First-principles data

gas-phase ion-pair formation e⁻ + Rh(allyl)(CO) → Rh(allyl)⁻ + CO⁺ + e⁻ by B2GP-PLYP-D3(BJ)//ωB97X-D3(BJ) (remark: not checked against measurements) → thermochemical threshold Eth(0 K) 15.92 eV
the gas-phase dissociative electron attachment e⁻ + NbF3 → NbF2 + F⁻ by r²SCAN-D4//ωB97X-D3(BJ) (remark: not checked against measurements; a ground state's spin is unsure) → thermochemical threshold Eth(0 K) 2.46 eV
bare Ge(100) in the p(2×2) buckled-dimer reconstruction, Si atom (in C3H9Si; bonded to 3 C, and to Ge of the surface) of the adsorbed product of the step SiMe3(NMe2) → SiMe3* + NMe2*, θ = 0.78 nm⁻² by PBEsol ΔSCF on r²SCAN+rVV10 geometries (remark: its lab check passed, but had no case like this; the product may have lower forms) → Si 2p3/2 binding energy (referenced to the vacuum level of the adsorbate-free surface, calibrated to one measured line) 104.72 eV
magnesium- and titanium-codoped wurtzite AlN, with 16.7% and 16.7% of cation sites occupied, respectively, (0001) film, equibiaxial strain -2%, one SQS realization, cell contents Al32Mg8Ti8N48 by LDA (remark: the same calculation in r2SCAN+rVV10 missed its lab check) → ε∞ (E ⊥ c) 5.33, extraordinary component of the high-frequency dielectric tensor, E ∥ c 5.68
sinoite (Si2N2O), interstitial H atom, charge 0, spin 1/2, about Cs symmetry, nucleus: Si with 1 O at 1.62 Å and 3 N at 1.72 to 1.73 Å, 2.87 Å from the atom with the most spin, mean of 2 alike by PBEsol on HSE06 geometries (remark: this charge is never the stable one; the isotropic part lacks core polarization) → A_iso(²⁹Si) -1.10 MHz, anisotropic HF interaction constant b for ²⁹Si (defined by A∥ = a + 2b) -0.55 MHz
adlayer of MoCp on Mo/Si-terminated tetragonal MoSi2(110), slab area 1.61 × 10⁻¹⁴ cm² per cell by r²SCAN+rVV10//rev-vdW-DF2 (remark: not checked against measurements; at best metastable in rev-vdW-DF2; a forced packing, past saturation; lies above a mixture of thinner and denser layers in rev-vdW-DF2) → ΔEf per adsorbate at 5.0 nm^-2 vs. Mo(s), CH4(g), H2(g), mean 6.42 eV
hydrogenated amorphous silicon carbonitride (SiCN:H) with 21% H (modelled as Si46N32C26H28), reaction Si-H + NH3 → Si-NH2 + H2 of one molecule with one Si-H bond, at one 1.49 Å bond picked for a low product, with the attacked Si bonded to 1 H, 2 N and 1 C, and the leaving H to 1 Si, in the product by r²SCAN+rVV10 (remark: the glass is a bond-switching model) → Bader charge on the attacked Si atom 3.00 e, Bader charge of the nitrogen from the molecule -1.62 e
reaction MoI* → Mo* + I* on Mo/N-terminated β-Mo2N(001) by harmonic transition-state theory on RPBE//rev-vdW-DF2 → log₁₀ of the forward rate constant kf (s⁻¹) at 200 °C 11.5, log₁₀ of the forward rate constant kf (s⁻¹) at 300 °C 11.7, log₁₀ of the forward rate constant kf (s⁻¹) at 400 °C 11.8, log10 of the reverse reaction rate per site in s⁻¹ at unit coverages and 300 °C 10.8
Si₂Ge≡Si• defect at a HfO2/SiO2 dielectric on Si0.75Ge0.25(001) pseudomorphic to Si, 0.4 Å into the Si0.75Ge0.25 from interface 1, the upper (001) face of Si0.75Ge0.25 against SiO2, total charge +1, reaction: Si-H → bare Si + H in a nearby bond by HISS (remark: one path at one site in one model; the products have a lower arrangement; the same calculation in HSE06 missed its lab check) → activation energy for the reverse reaction, Ea,r 0.75 eV
amorphous InGaZnO4 (cooled at 270 K/ps), Zn atom (bonded to 5 O at 1.92 to 2.24 Å), defect-free, quenched sample 3 by r²SCAN with semicore states (remark: such values missed their lab check; a learned potential made the glass) → QCC C_Q for Zn-67 -26.7 MHz
hexagonal Zr6PtSb2 (P-62m), crystal structure from r2SCAN by HSE06 + Boltzmann transport with a constant mean free path (remark: not checked against measurements) → [ρ(B) − ρ(0)]/ρ(0) (orbital, B ⊥ J, mean of three axes, Bλ = 100 T nm) 1.1 %, [ρ(B) − ρ(0)]/ρ(0) (orbital, B ⊥ J, mean of three axes, Bλ = 1000 T nm) 46 %, longitudinal orbital MR (three-axis average, field × mean free path = 100 T nm) 0.58 %, longitudinal orbital MR (three-axis average, field × mean free path = 1000 T nm) 24 %
amorphous oxide with a metal composition of In:Ga:Zn = 2:3:1, Ga atom (bonded to 4 O; 3.37 Å from the defect) at an O vacancy holding two H (charge +2; as one H on metal and a hydroxyl; the missing O was bonded to 2 In, 1 Ga and 1 Zn; nearest metals Ga at 1.8 Å, In at 2.2 Å, Zn at 2.5 Å, In at 2.5 Å and In at 3.6 Å) by r2SCAN (remark: such values missed their lab check; a learned potential made the glass) → ⁷¹Ga C_Q 12.1 MHz, electric-field-gradient (EFG) asymmetry η 0.20
Mn segregant at the coincidence interface between Cu(111) and β-Si3N4(0001), one solute atom per 0.50 nm², with Si3N4 strained -0.3% and -0.3% to fit a 9:1 surface-cell match at 0° rotation by r2SCAN (remark: not checked against measurements; an idealized interface, with no sites tried inside the Si3N4; the conductor would break within itself first; the fracture surfaces are metastable; includes a transfer of charge that parted faces wouldn't have) → solute segregation energy to the free Si3N4 fracture surface relative to a substitutional site in bulk Cu (negative if bound) -1.17 eV
gaseous Ru(C6H6)2, name: bis(benzene)ruthenium by ωB97M-V without VV10//ωB97X-D3(BJ) (remark: not checked against measurements) → isotropic static electronic polarizability 23.7 Å³
antipolar orthorhombic (Pbca) Hf0.5Zr0.5O2 doped with 18.8 cat.% Ge, zero external stress, random alloy modelled by one Hf13Zr13Ge6O64 SQS by r²SCAN+rVV10 → V per cation 32.51 Å³
bare α-Al2O3(0001), band of the umbrella of CH3 bonded to N (2 modes per cell) at the reacting site after the step SiMe3(NMe2) → SiMe3* + NMe2*, 1.4 nm² cell by r²SCAN+rVV10 (remark: not checked against measurements; the product may have lower forms) → IR intensity per cell with the field normal to the surface 0.4 km/mol
NH adsorbed on Si0.5Ge0.5(100)-(2×1), with one H on each dimer atom, coverage 0.82 per nm², intact by r²SCAN+rVV10 (remark: one random arrangement of the alloy; at best metastable, as a reacted form is lower in r2SCAN+rVV10; a bond of the surface opens) → shortest N(adsorbate)-Si(surface) bond length 1.61 Å, largest change in N-H bond length on adsorption -0.026 Å
second transition state in the aqueous oxidation of the Ge-Si bond of GeH2(OH)-SiH3 (a cluster model of SiGe) by HO2⁻, 3 further explicit waters, etchant at 1 mol/L, multistep oxidation; at this point: Ge-O forms, Ge-Si breaks and O-O breaks by B3LYP-D4/C-PCM → length of the Ge–Si bond to the leaving group 2.596 Å, imaginary frequency (absolute value) 312 cm-1, interatomic distance r(Ge-O) for the developing bond 2.601 Å, attack angle relative to the bond to the leaving group 39 deg
Ne–Rb pair (neutral atoms, isolated), lowest-energy state found, classical scattering from the repulsive branch, as a function of c.m. collision energy by scalar-relativistic ωB97M-V (remark: not checked against measurements) → elastic momentum-transfer cross section Qm at 100 eV 3.13 Å², elastic momentum-transfer cross section Qm at 300 eV 1.78 Å², elastic momentum-transfer cross section Qm at 1000 eV 0.871 Å², elastic momentum-transfer cross section Qm at 3000 eV 0.390 Å²
loss of neutral NH2 from MoF2(NH2)⁻ to form MoF2⁻ in the gas phase by ωB97M-V//ωB97X-D3(BJ) (remark: not checked against measurements; a ground state's spin is unsure) → ΔE of dissociation at 0 K 3.23 eV
cleavage of the Si–O bond by aqueous HF2⁻ in the SiF3-OSi(OSiH3)3 cluster model of SiO2, 3 added explicit waters, c(etchant) = 1 mol/L, along the associative path by ωB97M-V/SMD//B3LYP-D4 (remark: this method missed its lab check) → free energy of the pre-reaction complex with respect to the isolated reactants at 25 °C 23.2 kJ mol⁻¹, ΔG of the first intermediate (adduct) vs. separated reactants at 25 °C -29.7 kJ mol⁻¹, Gibbs free energy ΔG at 25 °C of the second transition state, in which the Si–F bond forms and hydrogen is transferred, referenced to infinitely separated reactants -13.7 kJ mol⁻¹, second-intermediate free energy referenced to the free reactants (adduct, 25 °C) -37.1 kJ mol⁻¹, free energy of adduct intermediate IM3 with respect to the isolated reactants at 25 °C -49.3 kJ mol⁻¹, relative Gibbs energy of the post-reaction complex (25 °C, separated reactants as zero) -55.0 kJ mol⁻¹
cubic C (Fd-3m), shear plane (111), shear direction [11-2], remaining stresses zero by RPBE (remark: not checked against measurements) → critical engineering shear strain at the stress peak 30.4 %
rutile-phase TiO2 containing 1 Al and 1 Sb in place of Ti atoms per 8 formula units, lowest-energy configuration found, relaxed at zero stress, space group Imm2, ideal rutile axes a ≤ b, single domain, clamped, 0 K by r²SCAN+rVV10 with PBEsol's Born charges and ε∞ (remark: this method missed its lab check; functionals disagree on whether it's polar; undoped rutile TiO2 comes out much too soft) → Tr(ε_static)/3 204, zero-frequency relative permittivity along a 252, zero-frequency dielectric constant for E ∥ b 252, static relative permittivity along the c axis 108
PH2(NCO) → PH2 + NCO (gas phase) by CCSD(T)//ωB97X-D3(BJ) (remark: not checked against measurements) → bond dissociation energy at 0 K 3.54 eV
Mo(CO)(PH3) → Mo(CO) + PH3 (gas phase) by PBE0-D3(BJ)//ωB97X-D3(BJ) (remark: not checked against measurements; a ground state's spin is unsure; the neutral has a lower form) → bond dissociation energy at 0 K 1.15 eV
hydroxylated m-ZrO2(-111) slab carrying 4.5 bridging OH per nm², reaction Ru(chd)(CO)3 → RuC9H8O3* (in which its C bonds to the surface's O; Ru(chd)(CO)3 = tricarbonyl(1,3-cyclohexadiene)ruthenium), 1.33 nm² periodic slab, gas held at 10 Pa by transition-state theory on r²SCAN+rVV10 (remark: this method missed its lab check on sticking probabilities; with estimated vibrations) → log10 of the prefactor of the reaction from the adsorbed state in s⁻¹ at 250 °C 11.2, log10(k/s⁻¹) from the adsorbed state at 250 °C 3.3
single Li interstitial in H-free a-SiOC containing 9% C, charge q = +1, average of all cells by PBEsol on r²SCAN geometries (remark: not checked against measurements; the glass is a bond-switching model) → overall barrier to travel 10 Å from the most stable position 0.80 eV
GaAs, O on the As site adjacent to a vacant Ga site, charge -2, atom: O with 3 Ga at 2.00 Å, part of the defect by r²SCAN ΔSCF (remark: such values missed their lab check; one k-point can split like atoms by about 0.3 eV) → ΔEB(O 1s) relative to O_As (q = +1) -0.62 eV, initial-state component of the O 1s XPS chemical shift, referenced to oxygen substituting for arsenic in the +1 charge state -0.75 eV, O 1s XPS shift due to final-state effects (referenced to oxygen substituting for arsenic in the +1 charge state) 0.13 eV
reaction SiI* → I* + Si* on Si-terminated ZrSi2(021) (axes c < a < b) by harmonic transition-state theory on r²SCAN+rVV10//rev-vdW-DF2 (remark: the same calculation in rev-vdW-DF2 missed its lab check on barriers) → log₁₀ of the forward rate constant kf (s⁻¹) at 200 °C 7.1, log₁₀ of the forward rate constant kf (s⁻¹) at 300 °C 8.1, log₁₀ of the forward rate constant kf (s⁻¹) at 400 °C 8.7, log10 of the reverse reaction rate per site in s⁻¹ at unit coverages and 300 °C 2.8
five-coordinate site of GaF3(01-12), reaction Ga(OCH3)* + F* + Si(CH3)3(OCH3)(g) → Ga(OCH3)2* + SiF(CH3)3(g) at a top Ga atom (originally bonded to 5 F), periodic surface cell, 2.01 nm² in area by ωB97M-V//r²SCAN+rVV10 (remark: not checked against measurements; a state may be metastable) → energy of reaction for ligand uptake -0.33 eV
hexagonal SiC (P6_3mc), substitutional Pb on the Si site at the (6,2) double Shockley stacking fault on the (0001) plane, 4H, Zhdanov sequence towards the Si face, q = 0 by PBEsol on rescaled r²SCAN geometries (VASP) (remark: not checked against measurements) → segregation energy at the site closest to the fault plane (relative to the bulk hexagonal site, negative if bound) 0.038 eV, segregation energy at the most stable site near the fault (relative to the bulk hexagonal site, negative if bound) 0.037 eV
CH2N(C)CHC on Ni-terminated delta-Ni2Si(100) (axes b < a < c) by rev-vdW-DF2 → net Bader charge of the adsorbate -1.51 e, work function shift on adsorption at 1 adsorbate per 1.05 nm² -0.18 eV, wavenumber of the stiffest harmonic adsorbate mode 3068 cm-1